DFT results

GaK₂LiP₂ in Ibam was studied in PET-OMAD-S (machine-learned potential), where its volume equals 22.7 Å^3/atom.